First-principles data

Calculations on LuTaTc2 in Fm-3m, no. 225 with r2SCAN yield a ΔH_f of -0.21 eV per atom.
Calculations on NaFe4As2 in P42/mnm, no. 136 with r2SCAN yield a ΔH_f of -0.12 eV per atom.
With rev-vdW-DF2, we obtain for IrSeI in F-43m, no. 216 a ρ_calc of 8.13 g/cc and an E_compound − E_competing phases of 57 meV atom⁻¹.
Calculations on Ba2Al3Si in P-6m2 with r2SCAN yield a net magnetization of 0.00 Bohr magnetons per atom.